{"formula": "wurtzite ZnTe", "sg": "P63mc", "case": "(11-20) surface, 8.7 Å film", "xc": "PBEsol", "remark": "doubtful: it includes the strain energy of another functional's geometry", "surface energy per unit area [J/m2]": 0.29, "expt.": "ZnTe (F-43m): surface energy 0.56 J/m² ((110) face, fracture energy, fracture experiments)"}
{"formula": "Pt₂ZrY(010) slab", "sg": "Amm2, No. 38", "case": "5.3 Å thick", "xc": "PBEsol", "surface energy per unit area [J/m2]": 1.67}